- two-atom system of uncharged Rh and Ir in free space, lowest electronic state found, head-on collision, by centre-of-mass energy: scalar-relativistic ωB97M-V (remark: not checked against measurements) classical turning point at 300 eV 0.960 angstrom, classical turning point at 1000 eV 0.732 angstrom, classical turning point at 3000 eV 0.539 angstrom
- Au (Fm-3m, No. 225), Ti on Au's site at the intrinsic stacking fault on (111): RPBE on r²SCAN geometries (remark: not checked against measurements) segregation energy at the site closest to the fault plane (negative = bound) 0.069 eV, segregation energy at the lowest-energy site near the fault (negative = bound) 0.009 eV
- F occupying the oxygen site in amorphous 2:1:1 In-Ga-Zn oxide, at an O site originally bonded to Ga at 1.83 Å, Ga at 1.88 Å, In at 2.12 Å: r2SCAN (remark: a learned potential made the glass; not checked against measurements; one site in one model; in a larger cell the conduction band may take its electrons) (-1/+1) level's depth below the conduction band minimum -1.06 eV
- wz-GaN:Be,Ti with 4.17% Be and 4.17% Ti as percentages of all cation sites, stress-free, one quasi-random Ga44Be2Ti2N48 cell, single domain: r2SCAN (remark: the same calculation in r2SCAN+rVV10 missed its lab check) d33 2.5 pm/V, d31 -1.2 pm/V, d15 -2.5 pm/V, d33,f of a substrate-clamped film along the c axis 1.83 pm/V
- non-crystalline InGaZnO4, Ga atom (bonded to 4 O at 1.82 to 1.86 Å), defect-free, quenched sample 5: r²SCAN with semicore states (remark: such values missed their lab check; a learned potential made the glass) quadrupole interaction constant C_Q of the ⁷¹Ga nucleus 12.0 MHz
- gaseous Hf(NCO), name: (isocyanato)hafnium: ωB97M-V without VV10//ωB97X-D3(BJ) permanent dipole moment (PDM) 2.50 D
- formation of the F⁺ fragment ion from gaseous AsOF3⁺ by neutral loss of AsOF2: ωB97M-V//ωB97X-D3(BJ) (remark: not checked against measurements) energy of dissociation at 0 K 9.59 eV
- 4H-SiC (P63mc), F on C's site next to P on Si's site, 4H polytype, charge +1, spin 1/2, on the hexagonal site of Si and the quasi-cubic site of C, about C1 symmetry, nucleus: Si with 4 C at 1.88 to 1.89 Å, 2.94 Å from the atom with the most spin: r²SCAN on HSE06 geometries (remark: the isotropic part lacks core polarization) ²⁹Si isotropic hyperfine coupling constant -38.5 MHz, b(²⁹Si) (A∥ = a + 2b) -2.60 MHz
- O vacancy near an interface of the HfO2/SiO2/Si(001) stack, 2.2 Å into the amorphous SiO2 from interface 4, the lower (001) face of Si against SiO2, at a site bonded to 2 Si: HSE06 (remark: one site in one model; one charge is only metastable; a nearby site is lower; a lower state of another sort isn't counted; this method missed its lab check) (+2/+1) charge transition level above the Si VBM -0.67 eV, trap level depth Ec − Et for the +2/+1 transition, relative to Ec of silicon 1.80 eV, (+2/+1) charge transition level above the VBM of amorphous HfO2 2.54 eV, EC − Et (+2/+1, a-HfO2) 3.01 eV, (+2/+1) charge transition level above the VBM of amorphous SiO2 3.13 eV, EC − Et (+2/+1, a-SiO2) 4.34 eV
- aqueous cleavage of the Si-Sb bond of SiH2(OH)-SbH2 (a cluster model of antimony-doped silicon) by F⁻, 3 further explicit waters, etchant at 1 mol/L, associative path: DLPNO-CCSD(T)/CBS//B3LYP-D4 plus ωB97M-V/SMD solvation (remark: this method missed its lab check) ΔG‡ at 25 °C (maximum rise in G from the reactants or any prior minimum) 47.8 kJ mol⁻¹, log10 of the Eyring rate constant per bond (s⁻¹) at 25 °C and 1 M etchant 4.4
- amorphous In-Ga-Zn-O (In:Ga:Zn = 2:2:1), O atom (bonded to 2 In and 2 Ga; to 1 In and 2 Ga without the defect; 3.87 Å from the defect) at interstitial H (charge +1; as a hydroxyl; nearest metals Zn at 2.4 Å, In at 2.6 Å, In at 2.7 Å, Zn at 2.8 Å and Ga at 2.9 Å): HSE06 on r²SCAN geometries (remark: such values missed their lab check; a learned potential made the glass) ¹⁷O quadrupolar coupling constant C_Q -4.59 MHz
- bimolecular gas-phase insertion step SiH2 + AlF3 → Al(SiH2F)F2: transition-state theory with Eckart tunneling on ωB97M-V//ωB97X-D3(BJ) (remark: this method missed its lab check on rates; in ωB97M-V at 300 °C it's limited by collisions, so only an upper bound; overstated, as the saddle lies below the reactants; may be far slower at low pressure) log₁₀[k∞(100 °C)/(cm³ molec⁻¹ s⁻¹)] -9.3, log₁₀[k∞(200 °C)/(cm³ molec⁻¹ s⁻¹)] -9.3, log₁₀[k∞(300 °C)/(cm³ molec⁻¹ s⁻¹)] -9.2, log₁₀[k∞(400 °C)/(cm³ molec⁻¹ s⁻¹)] -9.2
- H in place of one Cu atom 3.5 Å below the Al-terminated θ-CuAl2(001) surface, H sits at the side of the vacancy, whose formation is included: rev-vdW-DF2 Δz of H from the topmost clean-surface atoms (positive outward) -2.87 angstrom, off-site displacement of H 1.12 angstrom, shortest d(H–Cu) 1.75 angstrom, shortest d(H–Al) 1.86 angstrom, Bader charge on H -0.68 e, maximum displacement of the host atoms 0.40 angstrom
- clean Mo(110) surface, reaction NH3 → NH2* + H*, 1.12 nm² cell, gas at 10 Pa: transition-state theory on r²SCAN+rVV10 (remark: this method missed its lab check on sticking probabilities) Arrhenius activation energy of the reaction from the adsorbed state at 250 °C 0.60 eV, log10 of the prefactor of the reaction from the adsorbed state in s⁻¹ at 250 °C 11.8, decadic logarithm of the rate coefficient in s⁻¹ for reaction out of the adsorbed state at 250 °C 6.1, log10 of the rate constant of the reverse reaction in s⁻¹ at 250 °C -3.1, log10 of the reaction probability at 250 °C 0.0
- an extra Li atom in phosphosilicate glass with one P to eight Si, Fermi level at mid-gap: PBEsol on r²SCAN geometries (remark: not checked against measurements; the glass is a bond-switching model) energetically favoured charge state 1 e
- Si(CH3)2(OH)–OSi(OH)3 + F⁻(aq) (Si–O cleavage, low-k OSG cluster model), 3 further explicit waters, etchant at 1 mol/L, direct path with no adduct: r²SCAN-D4/SMD//B3LYP-D4 (remark: this method missed its lab check; a lower path may exist) ΔG‡ at 25 °C (maximum rise in G from the reactants or any prior minimum) 105.4 kJ mol⁻¹, log10 of the Eyring rate constant per bond (s⁻¹) at 25 °C and 1 M etchant -5.7
- shorted parallel-plate capacitor made of (0001)-oriented WZ AlN and (111)-oriented, titanium-terminated TiN electrodes, 12 cation planes thick, rock-salt TiN strained to fit the film, abrupt single-domain model: r²SCAN+rVV10 (remark: this method missed its lab check; sensitive to spin; includes any change in the interface's bonding) ferroelectric modulation of the electron barrier height (polarisation away from minus towards the electrode) -0.38 eV, Φn(P away from electrode) − Φn(P toward electrode), scaled to a thick film -0.37 eV, effective electrode screening length (λ_eff) -0.012 angstrom
- short-circuited Pt(001)/PbTiO3(001)/Pt(001) capacitor with a tetragonal P4mm film, 17 cation planes thick, ending in PbO, fcc Pt strained to fit the film, abrupt single-domain model, with Ca in place of all the outermost cations at its top interface, polarized away from the top interface, planes counted from the interface that the polarization points away from: r²SCAN+rVV10 (remark: not checked against measurements) mean Bader charge per cation in cation plane 13 1.43 e, mean Bader charge per cation in cation plane 14 2.30 e, mean Bader charge per cation in cation plane 15 1.43 e, mean Bader charge per cation in cation plane 16 2.29 e, mean Bader charge per cation in cation plane 17 1.18 e
- S in place of one Si atom 4.4 Å below the Si-terminated tetragonal WSi2(112) surface: BEEF-vdW on rescaled rev-vdW-DF2 geometries (remark: the same calculation in rev-vdW-DF2 missed its lab check on pure metals) formation energy of substitutional S on the Si site relative to H2S(g) − H2(g) and Si(s) 1.27 eV
- gas-phase ion-pair formation e⁻ + Co(allyl) → Co⁺ + allyl⁻ + e⁻: PBE0-D3(BJ)//ωB97X-D3(BJ) (remark: not checked against measurements) thermodynamic threshold energy at 0 K 8.95 eV
- amorphous Al2O3 with 7.2 OH groups/nm², C atom (bonded to 3 H and C; one of 2 alike) of intact adsorbed iPrOH, coverage 0.90 per nm²: PBEsol ΔSCF on r²SCAN+rVV10 geometries (remark: not checked against measurements; one small patch, and a learned potential made the glass; the surface is metastable, as it has a lower form) core-level C 1s binding-energy shift (relative to C bonded to 3 H and C in gaseous iPrOH) 0.04 eV
- clean Ru(0001) surface, bis(ethylcyclopentadienyl)ruthenium adsorbed on a full inhibitor layer of methanethiol (bound by MeSH → CH3S* + ½ H2; 6.3 per nm²), 1.57 nm² cell, gas at 10 Pa: transition-state theory on rev-vdW-DF2//r²SCAN+rVV10 (remark: not checked against measurements; with estimated vibrations) log10 of the equilibrium fractional coverage by the intact molecule at 250 °C, ignoring reactions -10.6
- RuAl (Pm-3m), cleavage on the (210) plane, cut between atomic planes 0.67 Å apart, with Ru outermost on one side and Al on the other: PBEsol on rescaled r²SCAN geometries (remark: not checked against measurements; may be of another magnetic state) relaxed cleavage energy (sum over both faces, 1×1 cell) 5.68 J/m2, ideal work of separation W_sep to create two unrelaxed surfaces 5.94 J/m2, maximum traction under rigid separation (estimated at the r2SCAN peak-traction opening) 35.5 GPa
- O vacancy in the interfacial region of orthorhombic Hf0.5Zr0.5O2(100) on amorphous Al2O3, 0.7 Å into the amorphous Al2O3 from interface 1, total charge +2, reaction: H in the O vacancy + H on a nearby anion → the vacancy + H2: HSE06 + transition-state theory with a kT/h prefactor (remark: one path at one site in one model; not checked against measurements) common logarithm of the zero-point-corrected back-reaction rate in s⁻¹ at 125 °C 10.6, common logarithm of the zero-point-corrected back-reaction rate in s⁻¹ at 400 °C 11.8